Simulation summary

- ZnPt8Fe2 (C2/m): DFT-r2SCAN Fe 3d partial density of states at the Fermi level per eV per Fe atom 0.75, Pt 5d partial density of states at the Fermi level per eV per Pt atom 0.57, Zn 3d partial density of states at the Fermi level per eV per Zn atom 0.008
- Ga3Dy (P6_3/mmc): DFT-r2SCAN mean Bader basin volume V_Bader of Dy 16.9 Å3, mean Bader basin volume V_Bader of Ga 19.5 Å3
- Ga2InIr (Cmcm): DFT-r2SCAN nearest-neighbour Ir–Ga distance 2.61 Å, nearest-neighbour Ir–In distance 2.65 Å
- Zn4Au4La3 (Immm): DFT-r2SCAN single-crystal elastic constant C11 127 GPa, single-crystal elastic constant C12 79.8 GPa, single-crystal elastic constant C13 57.1 GPa, single-crystal elastic constant C22 98.4 GPa, single-crystal elastic constant C23 59.9 GPa, single-crystal elastic constant C33 122 GPa
- Al4Sr3Ge2 (P-62m): DFT-r2SCAN elastic shear modulus 30.1 GPa, Young's modulus of elasticity 75.4 GPa, Poisson's ratio (μ) 0.25, density 3.96 g cm⁻³, bulk modulus under hydrostatic loading 50.2 GPa, Ranganathan–Ostoja-Starzewski anisotropy index 0.33
- IrLi6KO6 (R-3m): DFT-r2SCAN zz component of the K electric-field-gradient tensor in its principal axis system -2.50 ×10²¹ V/m², asymmetry parameter η of the K EFG tensor 0.32, K quadrupolar coupling magnitude 3.64 MHz, highest nuclear quadrupole resonance frequency of potassium 1.85 MHz, zz component of the Li electric-field-gradient tensor in its principal axis system 0.19 ×10²¹ V/m², asymmetry parameter η of the Li EFG tensor 0.34
- Al3CuSc2 (R-3m): DFT-r2SCAN Sc 3d partial density of states at the Fermi level per eV per Sc atom 1.21, Cu 3d partial density of states at the Fermi level per eV per Cu atom 0.12, Al 3p partial density of states at the Fermi level per eV per Al atom 0.29
- CdTl3Li3Cl8 (R-3m): r2SCAN+rVV10 formation energy from the elements -1.58 eV per atom
- Sn2Rh3Ca (P6/mmm): DFT-r2SCAN absorption cross section per particle volume (C_abs/V) for a small sphere immersed in water, 400 to 700 nm 25 μm²/μm³, absorption cross section per particle volume (C_abs/V) for a small sphere immersed in water, 700 to 1350 nm 3.9 μm²/μm³
- Ba2N (P-3m1): r2SCAN+rVV10 interband ε2 at 3 eV 7.1, interband ε2 at 5 eV 2.8
- NiMnTeS (R3m): r2SCAN+rVV10 electronic density of states at the Fermi level N(EF) 0.41 per eV per atom
- L12 Al3Zr: DFT-r2SCAN electron occupation of the 4d subshell per zirconium atom 3.6, mean energy of the filled zirconium 4d states measured from the Fermi level -2.81 eV, electron occupation of the 3p subshell per aluminum atom 2.1, mean energy of the filled aluminum 3p states measured from the Fermi level -4.08 eV
- Fe5ZrP3 (Pnma): DFT-r2SCAN zz component of the Zr electric-field-gradient tensor in its principal axis system -2.22 ×10²¹ V/m², asymmetry parameter η of the Zr EFG tensor 0.48, Zr quadrupolar coupling magnitude 9.47 MHz, highest nuclear quadrupole resonance frequency of zirconium 2.73 MHz
- NbTa5 (Cmmm): DFT-r2SCAN Ta 5d partial density of states at the Fermi level per eV per Ta atom 1.07, Nb 4d partial density of states at the Fermi level per eV per Nb atom 1.09
- C3H7ClFN (P2_1/c): r2SCAN+SOC magnitude of the valence-band spin splitting 0.00 meV, α (VB spin splitting) 0.00 eV Å, spin splitting ΔCB 0.00 meV, spin-splitting coefficient αCB 0.00 eV Å
- Hg3CsF9 (P6/mmm): DFT-r2SCAN nearest-neighbour Hg–F distance 2.15 Å, nearest-neighbour Cs–F distance 3.51 Å